Calculated properties

monoclinic gold trichloride (AuCl₃) in P2₁/c, No. 14, ε_biax = -1% in the (001) plane
functional: GW (G₀W₀@r2SCAN)
calculated E_g (direct): 3.677 eV

PtGe3Ni2Si3 in Amm2, at 16 GPa
functional: SevenNet-0 (machine-learned potential)
cell volume per atom: 14 Å^3/atom